* D022 Al3Ti(112) with a flat, clean surface, 110 Å² surface cell: r2SCAN meta-GGA (remark: not checked against measurements) fraction of reflected electrons that keep their in-plane wavevector 1, fraction of electrons reflected into another band 0.21
* single Y atom on freestanding 1T-SnS<sub>2</sub> monolayer with two S vacancies at nearest sites on opposite faces: rev-vdW-DF2 on r²SCAN+rVV10 geometries (remark: not checked against measurements; a trap on the path costs more to leave) barrier to pass through the sheet from where it lands 1.03 eV
* amorphous In-Ga-Zn-O (In:Ga:Zn = 3:1:2), In atom (neighbours O at 2.16, 2.18, 2.19, 2.21, 2.29 and 2.36 Å; nearest metal In at 3.32 Å; 5.32 Å from the defect) at an O vacancy (charge +1; the missing O was bonded to 1 In and 2 Zn; nearest metals In at 2.0 Å, Zn at 2.1 Å, Zn at 2.2 Å, In at 3.3 Å and Ga at 3.5 Å): LAK on r²SCAN geometries (remark: not checked against measurements; a learned potential made the glass; the isotropic part lacks core polarization; this form is never the stable one in HSE06) isotropic ¹¹⁵In hyperfine coupling 39.7 MHz, principal ¹¹⁵In hyperfine value (smallest in size) 38.8 MHz, principal ¹¹⁵In hyperfine value (middle in size) 39.1 MHz, principal ¹¹⁵In hyperfine value (largest in size) 41.3 MHz
* the gas-phase dissociation WO2F2⁻ → WO2F + F⁻: ωB97M-V//ωB97X-D3(BJ) (remark: not checked against measurements) dissociation energy at 0 K 4.48 eV
* SiCl4 adsorbed on hydroxylated α-Al2O3(1-102), with 4.1 terminal OH and 4.1 bridging OH per nm², coverage 0.82 per nm², reacted: split into SiCl3 (on O) and Cl (on Al), 1 Si-Cl bond opened: HSE06-D3//r²SCAN+rVV10 (remark: not checked against measurements; other products may be lower) reactive adsorption energy from the gas (negative if exothermic) -2.01 eV
* transition state of the gas-phase protolysis Ru(C2H5)Cp(CO)2 + HCOOH → Ru(C2H5)(HCOO)(CO)2 + CpH, singlet path: ωB97X-V Ru-C distance (breaking bond) 2.41 Å, Ru-C Mayer bond order (breaking bond) 0.72, H-O distance (breaking bond) 1.26 Å, H-O Mayer bond order (breaking bond) 0.42, Ru-O distance (forming bond) 2.16 Å, Ru-O Mayer bond order (forming bond) 0.37
* methylated a-SiO<sub>2</sub> representing SiOCH, with surface densities of 2.8 nm⁻² for Si-CH<sub>3</sub> and 1.4 nm⁻² for OH, reaction O-H* + SiH3(NiPr2) → O-SiH3* + HNiPr2 (SiH3(NiPr2) = (diisopropylamino)silane), 1.45 nm² cell: r²SCAN+rVV10 (remark: one patch of a glass that a learned potential made; the slab may have a lower form) Bader charge of the reacting O atom at the transition state -1.59 e, Bader charge of the reacting H atom at the transition state 0.53 e, Bader charge of the reacting Si atom at the transition state 2.88 e, Bader charge of the reacting N atom at the transition state -1.39 e
* layer-ordered wurtzite AlN with Sc on 25% of cation sites, all in every second (0001) cation layer, stress-free, Al36Sc12N48 cell, single domain: DFT-LDA piezoelectric constant e33 2.07 C/m², piezoelectric constant e31 -0.68 C/m², piezoelectric constant e15 -0.33 C/m², piezoelectric constant e31,f of a clamped film -1.77 C/m²